DFT results

[r²SCAN+rVV10] Si(100)(2×1)-H, one H atop each dimer atom, etch step (*Si)2SiF2 + HCl(g) → (*Si)SiClF2 + *SiH (HCl breaking the Si-Si back bond; once the site has reacted with 1 HF), simulation cell with a 1.18 nm² cross-section parallel to the surface: product-state length of the new Si-Cl bond = 2.04 angstrom, product-state length of the new Si-H bond = 1.49 angstrom